Simulation summary

DFT (LDA) gives rs-MgO (16-f.u. supercell, 5 Mg replaced with Be) (most favorable arrangement found, no external stress) (remark: not checked against measurements; the rock-salt cell is probably only metastable) a formation energy from 0.687 MgO (rock salt) + 0.313 BeO (wurtzite) of 332.2 meV per formula unit.